Computed values

Compound, Symmetry, Functional, Result
Ca3 Si2 Zn2, C2/m, r²SCAN, NN Zn–Si separation 2.48 Å; NN Ca–Zn separation 3.00 Å
indium arsenate (InAsO4), Cmcm, r²SCAN, bulk elastic modulus 84 GPa
In5 Mg1, C2/m, r²SCAN, volume-normalised absorption cross-section of a small spherical particle in water over 400–700 nm 3.4 μm²/μm³; volume-normalised absorption cross-section of a small spherical particle in water over 700–1350 nm 0.91 μm²/μm³
Pd1 Sb3 Zr5, P6_3/mcm, r²SCAN, ⟨V_Bader⟩(Zr) 16.2 Å^3; ⟨V_Bader⟩(Pd) 21.6 Å^3; ⟨V_Bader⟩(Sb) 29.3 Å^3